Simulation summary

| compound | symmetry | method | E_form [eV per atom] |
|---|---|---|---|
| C13H17N7O | P-1 | r²SCAN+rVV10 | -0.11 |
| Ti2FeSb | P2_1/m | DFT-r2SCAN | -0.30 |